Simulation summary

PbCuAsO4 (P-1, No. 2)
functional: r2SCAN+rVV10
total magnetic moment per atom: 0.00 μB/atom

Zr5C3N2 (R-3m, No. 166)
functional: r²SCAN
cell volume per atom: 12.7 Å3/atom

Zr6Ir7Ga16 (Fm-3m), (211) surface
functional: r²SCAN
surface energy σ: 1.58 J m-2

NbIn15As16 (I-43m, No. 217)
functional: r2SCAN+rVV10
bulk modulus: 61 GPa

Ba3Sr3Sb2N2 (P63/mmc)
functional: r²SCAN
total magnetic moment per atom: 0.00 μB/atom

BiCoSb14Te24 (Cm, No. 8)
functional: r2SCAN+rVV10
cell volume per atom: 32.2 Å3/atom

Fe3Al2Ge(10-10) slab (P6_3/mmc, No. 194)
functional: r2SCAN+rVV10
surface energy σ: 1.95 J m-2

ordered Mg0.5Cd0.5Br2(5 1 1) slab (C2/m, No. 12)
functional: r²SCAN
surface energy σ: 0.14 J m-2

IrIn31Sb32 (P-43m)
functional: r2SCAN+rVV10
total magnetic moment per atom: 0.00 μB/atom

Na2Ti2As2O (I4/mmm)
functional: r²SCAN
crystallographic density D_x: 4.06 g cm⁻³
E_hull (compound itself excluded from the hull): -37 meV/atom
cohesive energy: 4.31 eV atom⁻¹

CaSn3O4 (P-62c, No. 190)
functional: r²SCAN
calculated band gap: 1.74 eV

ZnGa9As9S (R3m, No. 160)
functional: r2SCAN+rVV10
formation energy per atom: -0.48 eV atom⁻¹

Mn2GaSbO6 (R3, No. 146)
functional: r2SCANh
total magnetic moment per atom: 0.00 μB/atom

ordered Ba1.875Sr0.125Ti3O8 (Cm, No. 8)
functional: r²SCAN
total magnetic moment per atom: 0.00 μB/atom

3R-MoSe2, Ni interstitial defect (Ni_i)
functional: the study of a defect (r2SCAN+rVV10, against HSE06's band edges)
formation energy of the defect with the Fermi level at mid-gap, under growth conditions that favour it: 0.88 eV
formation energy of the interstitial with the Fermi level at midgap, referenced to the pure element: 0.88 eV

In4Se3S2 (P2_1/m, No. 11)
functional: HSEsol
calculated smallest direct band-gap energy E_g,dir: 1.29 eV
crystallographic density D_x: 5.36 g cm⁻³
E_hull (compound itself excluded from the hull): 65 meV/atom